DFT results

RPBE gives tetragonal ordered Ba$_{0.5}$Ca$_{0.5}$TiO$_3$ (P4/mmm) (remark: doubtful: it includes the strain energy of another functional's geometry) an energy of mixing from BaTiO3 and CaTiO3 in the Pm-3m structure of 10.34 meV/atom.